Computed values

According to PET-MAD-S 1.6 (machine-learned potential), GaBi [Pm-3m] has a volume of 25.3 Å^3/atom.